low-density non-crystalline InGaZnO4 (mass density 5.24 g/cm³), O atom (neighbours Zn at 1.84 Å (which has 3 O), Ga at 1.85 Å (4 O), Zn at 1.89 Å (3 O); 2.8 Å from the defect) at an O vacancy (charge +2; the missing O was bonded to 1 In and 3 Zn; nearest metals In at 2.2 Å, Zn at 2.3 Å, Zn at 2.4 Å, Zn at 2.5 Å and Ga at 3.6 Å), 1 eV broadening, energies calibrated against the measured ZnO peak; r2SCAN with a full core hole (remark: not checked against measurements; a learned potential made the glass; includes a lasting rearrangement of the glass); peak absorption cross section at the oxygen K edge (1st peak out of 3) 1.09 Mb; O K-edge absorption cross section at the 2nd of 3 peaks 0.62 Mb; σ_peak (O K-edge XAS, peak 3 of 3) 0.53 Mb